DFT results

α-gallium mononitride, Be at the Ga position (Be$_{\mathrm{Ga}}$), charge 0, spin 1/2, about C3v symmetry, nucleus: Ga with 4 N at 1.95 to 1.97 Å, 5.13 Å from the atom with the most spin, mean of 3 alike by DD-PBE0 on HSE06 geometries (remark: the isotropic part lacks core polarization) -> A$_{iso}$(⁶⁹Ga) -3.61 MHz, ⁶⁹Ga anisotropic hyperfine parameter b (A∥ = a + 2b) 1.54 MHz
monoclinic gallium sesquioxide, Ca–N defect pair (Ca$_{\mathrm{Ga}}$–N$_{\mathrm{O}}$), charge +3, spin 1/2, on the O site with 3 Ga at a mean 1.91 Å and the Ga site with 6 O at a mean 2.00 Å, about C1 symmetry, nucleus: Ga with 4 O at 1.78 to 2.02 Å, 2.76 Å from the atom with the most spin by DD-PBE0 on HSE06 geometries (remark: the isotropic part lacks core polarization) -> A$_{iso}$(⁶⁹Ga) 51.8 MHz, ⁶⁹Ga anisotropic hyperfine parameter b (A∥ = a + 2b) 5.85 MHz